Calculated properties

wurtzite AlN in P63mc, W on Al's site, charge +1, spin 1, about C3v symmetry, nucleus: N with 3 Al at 1.90 to 1.92 Å and 1 W at 1.97 Å, 1.97 Å from the atom with the most spin, mean of 3 alike | PBEsol on HSE06 geometries | ¹⁴N isotropic hyperfine coupling constant -1.52 MHz | ¹⁴N anisotropic hyperfine constant b (A∥ = a + 2b) 1.51 MHz | quadrupolar coupling constant CQ for nitrogen-14 -0.44 MHz | ∫(ρ↑ − ρ↓) dV over the atom's Voronoi cell 0.095 electrons
h-BN in P63/mmc, complex of Be at the B position and C at the N position (Be_B–C_N), at the measured lattice, charge 0, spin 1, about C2v symmetry, nucleus: N with 2 B at 1.41 to 1.42 Å and 1 Be at 1.51 Å, 2.75 Å from the atom with the most spin, mean of 2 alike | r²SCAN on HSE06 geometries (remark: the ground state is unsure; in a test radical the isotropic part was over 25% off the all-electron value) | ¹⁴N isotropic hyperfine coupling constant 4.24 MHz | ¹⁴N anisotropic hyperfine constant b (A∥ = a + 2b) 1.37 MHz
wurtzite GaN, Ru interstitial defect (Ru_i), charge +1, spin 1/2, about Cs symmetry, nucleus: N with 4 Ga at 1.92 to 2.03 Å and 1 Ru at 2.50 Å, 2.5 Å from the atom with the most spin | DD-PBE0 on HSE06 geometries (remark: this charge is never the stable one) | ¹⁴N isotropic hyperfine coupling constant 62.6 MHz | ¹⁴N anisotropic hyperfine constant b (A∥ = a + 2b) 5.67 MHz | ∫(ρ↑ − ρ↓) dV over the atom's Voronoi cell 0.127 electrons
β-Si3N4, complex of B at the Si position and Mg at the Si position (B_Si–Mg_Si), charge -2, spin 1/2, about Cs symmetry, nucleus: N with 1 B at 1.60 Å and 2 Si at 1.72 to 1.73 Å, 2.52 Å from the atom with the most spin, mean of 2 alike | DD-PBE0 on HSE06 geometries | ¹⁴N isotropic hyperfine coupling constant 7.51 MHz | ¹⁴N anisotropic hyperfine constant b (A∥ = a + 2b) 2.13 MHz | quadrupolar coupling constant CQ for nitrogen-14 -2.56 MHz | ∫(ρ↑ − ρ↓) dV over the atom's Voronoi cell 0.035 electrons